Simulation summary

Q: What does r2SCAN with independent particles and HSE06's gap, at long wavelengths give for AgHgVO<sub>4</sub> (space group No. 43) (gap: HSE06, wavelength: 355, thickness: 500)?
A: The zero-frequency IPA refractive index n(0) is 2.22 and the static birefringence Δn (IPA) is 0.110.

Q: What does r2SCAN give for Nd2Te3O12 (space group P-3m1)?
A: The theoretical density is 5.09 g/cm3 and the ΔE vs. competing phases is 13 meV atom⁻¹.

Q: What does r2SCAN+rVV10 give for Cu<sub>3</sub>ScTe<sub>3</sub> (space group No. 44)?
A: The total magnetic moment per atom is 0.00 μ_B/atom.

Task: estimate the r2SCAN+rVV10 result for RbSc<sub>13</sub>Ti<sub>6</sub>S<sub>32</sub> (space group No. 2).
Answer: formation energy per atom -1.92 eV per atom

Q: What does HSE06 give for Zn<sub>19</sub>S<sub>18</sub> (space group No. 156)?
A: The calculated VBM–CBM gap is 1.94 eV.

Task: estimate the r2SCAN result for C14 HfAl<sub>2</sub> (space group No. 194).
Answer: modulus of rigidity 101 GPa and tensile modulus 240 GPa

Q: What does r2SCAN give for the (112) surface of TaNi<sub>5</sub>Be<sub>2</sub> (space group No. 123) (non-spin-polarized)?
A: The surface formation energy is 2.22 J/m^2.

Q: What does r2SCAN+rVV10 give for K<sub>2</sub>Ba<sub>5</sub>S<sub>2</sub> (space group No. 164)?
A: The formation energy per atom is -1.05 eV per atom.

Q: What does r2SCAN give for Mg6Ti9N16 (space group Cmcm)?
A: The volume is 9.8 Å3/atom.

Q: What does HSE06 give for AgPH<sub>2</sub>S (space group No. 14)?
A: The calculated smallest direct band-gap energy E<sub>g</sub>,dir is 3.21 eV.

Q: What does r2SCAN give for Li<sub>4</sub>Sc<sub>3</sub>Zr<sub>7</sub>Ir<sub>8</sub>Cu<sub>3</sub>Sn<sub>6</sub>Sb<sub>4</sub> (space group No. 8)?
A: The K<sub>0</sub> is 139 GPa.

Q: What does r2SCAN give for La<sub>2</sub>Lu<sub>3</sub>YMoSb<sub>2</sub> (space group No. 187)?
A: The modulus of rigidity is 37 GPa and the tensile modulus is 93 GPa.

Q: What does r2SCAN give for hafnium digermanide (space group No. 71)?
A: The formation energy per atom is -0.39 eV per atom.

Task: estimate the r2SCAN result for Ti<sub>5</sub>N<sub>6</sub> (space group No. 12).
Answer: volume 10.1 Å3/atom

Q: What does r2SCAN+U give for Mn<sub>2</sub>InSbO<sub>6</sub> (space group No. 146)?
A: The ΔE vs. competing phases is 9 meV atom⁻¹.

Q: What does r2SCAN+rVV10 give for CsIn<sub>2</sub>Te<sub>4</sub> (space group No. 12)?
A: The theoretical density is 5.32 g/cm3 and the E<sub>coh</sub> per atom is 2.92 eV per atom.